Simulation summary

PBEsol on HSE06 geometries predicts that a pair made of an O atom occupying a C lattice site and a Si antisite on the C site in 4H-SiC (4H polytype, charge +1, spin 1/2, on the hexagonal site of C and the quasi-cubic site of C, about Cs symmetry, nucleus: Si with 4 C at 1.85 to 1.88 Å, 2.93 Å from the atom with the most spin, mean of 2 alike) (remark: this charge is never the stable one; the isotropic part lacks core polarization) has an isotropic hyperfine constant a(²⁹Si) of -32.3 MHz and a ²⁹Si anisotropic HFCC A_aniso (A∥ = A_iso + 2A_aniso) of -1.56 MHz.
r2SCAN on HSE06 geometries gives a pair made of a substitutional S impurity and a substitutional Sn impurity in diamond cubic Si (charge +1, spin 1/2, about C3v symmetry, nucleus: Si with 4 Si at 2.35 to 2.36 Å, 3.86 Å from the atom with the most spin, mean of 3 alike) (remark: probably depends on the cell's size; the isotropic part lacks core polarization) an isotropic hyperfine constant a(²⁹Si) of -7.81 MHz and a ²⁹Si anisotropic HFCC A_aniso (A∥ = A_iso + 2A_aniso) of -0.63 MHz.